First-principles data

[PBE0] monoclinic AlCaH₅ (space group No. 15): E_g^PBE0 = 4.83 eV
[r²SCAN+U] V3O7 (space group Cc): formation energy per atom = -2.31 eV per atom [lab value: V3O7 (C2/c): formation enthalpy -2327.9 kJ/mol (298 K)]